DFT results

[rSCAN] YCl3 in C2/m, #12 (remark: doubtful): me* = 1.23 m_e
[GGA-PBEsol] MgHgZnS3 in P3m1, #156: calculated band gap Eg = 0.9 eV
[r²SCAN] Y2PtZn in P4/mmm, #123, Ga-for-Zn substitution (Ga_{Zn}), dopant: Ga, 10%: DOS within ~0.4 eV of EF = 0.536 states/eV per atom
[PET-OMat-S (machine-learned potential)] (11-20) Li3Sb surface in P63/mmc, #194, 4.6 Å slab: γ_surf = 0.4 J/m²